Computed values

tetragonal Zr3Pd4Sb4 (space group I-42m) | HISS | calculated band gap by HISS 0.94 eV | calculated excess of the least direct gap over the band gap by HISS 0.45 eV
(110)-oriented triclinic Ba3SrSb2O9 surface (space group P-1) | r2SCAN | surface energy 1.02 J/m²